Simulation summary

Calculations on Y2Au3Ga (Pmm2, no. 25) with DFT (r2SCAN) yield an Y 4d PDOS at E_F (states/eV/Y atom) of 0.68, an Au 5d PDOS at E_F (states/eV/Au atom) of 0.060, a Ga 4s PDOS at E_F (states/eV/Ga atom) of 0.044 and a Ga 4p PDOS at E_F (states/eV/Ga atom) of 0.45.
Calculations on Mo2NiRh6 (C2/m, no. 12) with DFT (r2SCAN) yield a real part of the dielectric function at 633 nm of -13 and an ε_2 at 633 nm of 49.
Calculations on CrTi3S6 (R-3, no. 148) with DFT (r2SCAN) yield a mean Bader effective charge Q_B of Cr of 1.30 e, a mean Bader effective charge Q_B of Ti of 1.75 e and a mean Bader effective charge Q_B of S of -1.09 e.
With DFT (r2SCAN), we obtain for Ir3In2S2 (R-3m, no. 166) a R(450 nm) of 39 %, a R(550 nm) of 49 %, a R(633 nm) of 51 % and a R(650 nm) of 51 %.
Calculations on Bi3MnO7 (Pm) with r2SCAN+U yield a V_zz(Mn) of -3.11 ×10²¹ V/m², an EFG asymmetry parameter η at the Mn site of 0.39, a magnitude of C_Q(Mn) of 24.8 MHz and a Mn NQR frequency ν_NQR (highest line) of 7.23 MHz.
With r2SCAN with spin–orbit coupling, we obtain for CaBeAsF (P4/nmm) an energy separation of the spin-split valence bands of 0.00 meV, a VB spin-splitting coefficient α of 0.00 eV Å, an energy separation of the spin-split conduction bands of 0.00 meV and a spin-splitting coefficient α_CB of 0.00 eV Å.
With DFT (r2SCAN), we obtain for BaSrMg2Sn2 (P-3m1, no. 164) an Im ε_inter at ħω = 0.5 eV of 0.57, an Im ε_inter at ħω = 0.75 eV of 3.1, an Im ε_inter at ħω = 1 eV of 4.5, an Im ε_inter at ħω = 1.25 eV of 13, an Im ε_inter at ħω = 1.5 eV of 24 and an Im ε_inter at ħω = 2 eV of 23.
With DFT (r2SCAN), we obtain for Ba2Au5Ga5 (Amm2) a mean Ba Bader volume of 26.6 Å3, a mean Au Bader volume of 25.8 Å3 and a mean Ga Bader volume of 15.7 Å3.